K2ThF6 [P-62m] by r2SCAN+rVV10 → formation energy from the elements -3.93 eV atom⁻¹
Mn2BaS3 [Cmcm] by r2SCAN meta-GGA → formation energy from the elements -1.53 eV atom⁻¹
heazlewoodite (trinickel disulfide) by DFT (PBEsol) → formation energy from the elements -0.46 eV atom⁻¹; vs experimental value: formation enthalpy -210 kJ/mol
Rh2CdO4 [Fd-3m] by r2SCAN meta-GGA → formation energy from the elements -1.05 eV atom⁻¹
Pt4Rh4B [I4/mmm] by DFT (PBE) → formation energy from the elements -0.05 eV atom⁻¹
lead(II) hydroxide [Aea2] by r2SCAN+rVV10 → formation energy from the elements -1.08 eV atom⁻¹; vs experimental value: Pb(OH)2 (orthorhombic): formation enthalpy -514.6 kJ/mol (298 K)
PdRuTc2 [P6_3/mmc] by r2SCAN meta-GGA → formation energy from the elements 0.01 eV atom⁻¹
SmTiSi [P4/nmm] by DFT (PBE) → formation energy from the elements -0.62 eV atom⁻¹
InAuSr [Pnma] by DFT (PBE) → formation energy from the elements -0.66 eV atom⁻¹
trifluorophosphine [P2_13] by r2SCAN+D4 → formation energy from the elements -2.48 eV atom⁻¹
Cs5Fe2N3F10 [C2/m] by r2SCAN+U → formation energy from the elements -2.32 eV atom⁻¹
Rb2OsO5 [I4mm] by DFT (PBE) → formation energy from the elements -1.38 eV atom⁻¹
cubic elpasolite cesium sodium lanthanum bromide [Fm-3m] by HSE06 hybrid DFT → formation energy from the elements -2.04 eV atom⁻¹
MgV4O5 [R3m] by r2SCAN+U → formation energy from the elements -2.26 eV atom⁻¹
Bi2OS2 [P4/nmm] by optB86b-vdW → formation energy from the elements -0.76 eV atom⁻¹
PtZrC [F-43m] by r2SCAN meta-GGA → formation energy from the elements -0.18 eV atom⁻¹
parascandolaite (potassium magnesium trifluoride) by r2SCAN0 → formation energy from the elements -3.65 eV atom⁻¹
VFe2Si [Fm-3m] by r2SCAN meta-GGA → formation energy from the elements -0.36 eV atom⁻¹
pentalithium aluminate [I-42m] by r2SCAN meta-GGA → formation energy from the elements -2.28 eV atom⁻¹
HfSeS [R3m] by DFT (PBE) → formation energy from the elements -1.46 eV atom⁻¹
Be2Pt2La [I4/mmm] by r2SCAN meta-GGA → formation energy from the elements -0.85 eV atom⁻¹
AgCoY2 [Fm-3m] by DFT (PBE) → formation energy from the elements -0.19 eV atom⁻¹
Ti2CrO5 [Cc] by r2SCAN+U → formation energy from the elements -2.97 eV atom⁻¹
Pt4CaSi3 [P4/mmm] by r2SCAN meta-GGA → formation energy from the elements -0.90 eV atom⁻¹